* rhombohedral ZnSiN2 in R3m, (11-20) slab, thickness t = 4.6 Å: DFT-PBE VBM depth below vacuum 5.54 eV
* orthorhombic SnSi3CGe3 in Pmm2, neutral Sn-on-Si antisite defect (next to 2 C), vs. pure elements, 32 atoms/cell: LAK (remark: doubtful: it includes the strain energy of another functional's geometry) ΔE_f 0.19 eV
* trigonal ordered Sc0.5In0.5N in P3m1: DFT-PBEsol (remark: doubtful) reciprocal of the direction-averaged inverse hole effective mass 0.566 m₀
* tetragonal B2NAs in P-4m2: DFT (LDA) calculated highest occupied to lowest unoccupied eigenvalue gap 0.000 eV
* CoFe, (110) thin film, thickness ~10 Å, Pd replacing the outermost Fe atoms: DFT-PBEsol magnetic moment per atom 1.74 μB/atom
* HfZrTaSe6, neutral Se-site vacancy (next to 2 Hf and 1 Ta) in a sheet, simulation box of 27 atoms: DFT-r2SCAN work function 4.94 eV
* tetragonal ordered Al0.5Ga0.5P in P-4m2: PET-OMat-S (machine-learned potential) max. Γ phonon freq. (computed cell) 424.0 1/cm, ΔE_mix vs. F-43m AlP and F-43m GaP 1.218 meV atom⁻¹
* orthorhombic NbTi3O8 in Cmmm, neutral Ti-site vacancy (site 2 of 2), vs. pure elements, 24 atoms/cell: DFT-r2SCAN ΔE_f 10.08 eV
* orthorhombic ordered SnS1.5Se0.5 in Imm2, (110) slab, thickness t = 15.7 Å: HSE06@PBE VBM depth below vacuum 6.41 eV
* orthorhombic Mn2Fe3 in Fmmm, (010) slab, thickness t = 5.9 Å: DFT-PBEsol (remark: doubtful) work function 4.98 eV
* trigonal ordered AlAs0.5Sb0.5 in P3m1: PET-OMat-S (machine-learned potential) (remark: without LO-TO splitting) maximum zone-center phonon frequency (no LO-TO splitting) 343 1/cm
* monoclinic GeSiN2O in Cm, (010) slab, thickness t = 4.5 Å: DFT-PBEsol E_vac − E_CBM 5.54 eV
* PdAuAg2 in Pmm2, neutral Ag vacancy (next to 6 Ag, 2 Au and 4 Pd), 32-atom cell: DFT-PBEsol electronic DOS in a window of about ±0.4 eV centered on the Fermi energy 0.344 states/eV per atom
* tetragonal KZnBi in P4/nmm, neutral Bi-on-Zn antisite defect, vs. pure elements, 24 atoms/cell: DFT-PBEsol (remark: doubtful) ΔE_f 0.66 eV
* monoclinic InGaO3, (001) slab, thickness t = 11.8 Å: DFT-PBEsol calculated lowest direct bandgap 0.610 eV; vs experimental value: bulk InGaO3 (β-Ga2O3 type, C2/m): band gap 3.3 eV (approximate)
* orthorhombic ordered Si0.5Sn0.5 in Amm2, (010) slab, 8.4 Å film with H-terminated surfaces: DFT (LDA) E_vac − E_CBM 3.50 eV